First-principles data

Task: estimate the HSE result for LiCrCoIO6 in R3 (remark: doubtful: it includes the strain energy of another functional's geometry).
Answer: energy relative to the composition-weighted average of LiCo2IO6 and LiCr2IO6 in their R3 forms 12.89 meV atom⁻¹